DFT results

* TaW6 (C2/m), -3.6% biaxial strain in the (001) plane: PBEsol (remark: doubtful: the k-mesh, or the interpolation on it, may be too coarse) average DOS within approximately ±0.2 eV of the Fermi level 0.404 states/eV per atom
* CdPt2Sr2 (No. 71): PBEsol average DOS within approximately ±0.2 eV of the Fermi level 0.441 states/eV per atom